First-principles data

| formula | space group | system | method | remark | result |
|---|---|---|---|---|---|
| NiSi | Pnma | point defect Ir_Si | RPBE on r2SCAN geometries | not checked against measurements | dissolution energy of Ir with elemental bulk Ir and Si as reference states 1.94 eV |
| clean hexagonal La₂O₃(0001) surface after substitution of 5.8 O nm⁻² by 2 Cl each | - | cell area 1.20 nm² | r2SCAN+rVV10 | a rebuilt layer, which a real surface needn't reach | shift of the vacuum level from the unmodified surface, relative to the potential deep in the slab 1.19 eV |